DFT results

α-cristobalite SiO2(101) with 4.9 single silanols per nm², surface O atom (bonded to Si, and to Hf of the adsorbate; 0.3 Å below the adsorbate-free surface's top heavy atom) beside the adsorbed product of the step O-HfI3* + H2O → O-HfI2(OH)* + HI (earlier: HfI4 binds at O-H and loses I as HI), coverage 0.61 per nm²; r²SCAN+rVV10 (remark: the product may have lower forms); internuclear distance of the oxygen-silicon bond 1.62 Å; surface–adsorbate O–Hf bond length 1.92 Å